DFT results

| Crystal | Space group | System | Functional | Remark | Result |
|---|---|---|---|---|---|
| InAl3AsSb3 | P3m1 | on the lattice of InGa3AsSb3 | HSE12 | - | calculated electronic band gap 0.5 eV |
| Mg₂Cd₂TeS₃ | #6 | - | PBEsol | doubtful: it relaxed to a cell whose proportions differ from the given one's by over 8% | mean clamped-ion dielectric constant 5.709; mean long-wavelength refractive index 2.389 |